DFT results

Task: estimate the r2SCAN meta-GGA result for tetragonal Ti$_2$Ni$_2$Ga intermetallic (space group P4/mbm, tetragonal).
Answer: density of electronic states g(E) within roughly 0.4 eV on either side of the Fermi level 0.590 states/eV per atom

Q: What does DFT (PBEsol) give for monoclinic Ag$_6$ZnGa$_5$ intermetallic (space group C2/m, monoclinic)?
A: The density of electronic states g(E) within roughly 0.4 eV on either side of the Fermi level is 0.321 states/eV per atom.

Task: estimate the r2SCAN meta-GGA result for a neutral B$_\text{i}$ center in trigonal barium titanium indium oxide (Ba$_3$Ti$_2$InO$_9$) (space group P$\bar{3}$m1, trigonal) (30-atom host supercell).
Answer: density of electronic states g(E) within roughly 0.4 eV on either side of the Fermi level 0.032 states/eV per atom, DOS spin polarization near E$_F$ 31.58 %, total spin magnetic moment of the cell 1 μ_B and maximum atom-resolved spin moment 0.465 μ_B

Task: estimate the DFT (PBEsol) result for trigonal barium ruthenium bismuth oxide (Ba$_3$Ru$_2$BiO$_9$) (space group P$\bar{3}$m1, trigonal).
Answer: density of electronic states g(E) within roughly 0.4 eV on either side of the Fermi level 0.565 states/eV per atom

Q: What does DFT (PBEsol) give for a neutral Sb vacancy in Sc10In3Sb3 (space group P-62m) (32-atom cell)?
A: The density of electronic states g(E) within roughly 0.4 eV on either side of the Fermi level is 0.949 states/eV per atom.

Q: What does r2SCAN meta-GGA give for orthorhombic ScNi$_2$Pt$_3$ intermetallic (space group Cmmm, orthorhombic)?
A: The density of electronic states g(E) within roughly 0.4 eV on either side of the Fermi level is 0.901 states/eV per atom.

Task: estimate the HSE06 hybrid DFT result for a neutral Y$_\text{Al}$ center (next to 5 Al, 2 Y and 3 Zn) in triclinic Y$_3$Zn$_4$Al$_7$ intermetallic (space group P$\bar{1}$, triclinic) (28-atom host supercell).
Answer: density of electronic states g(E) within roughly 0.4 eV on either side of the Fermi level 0.321 states/eV per atom

Q: What does DFT (PBEsol) give for a neutral Hf-on-Nb antisite in TiHf2NbC4 (space group R3m) (32-atom cell)?
A: The density of electronic states g(E) within roughly 0.4 eV on either side of the Fermi level is 0.215 states/eV per atom.